## Ho3Sb5O12 in I-43m, #217
r²SCAN results
remark: 4f moments left out
net magnetic moment: 0.00 μB per atom

## BaLuHO2 in P3221, #154
r²SCAN results
net magnetic moment: 0.00 μB per atom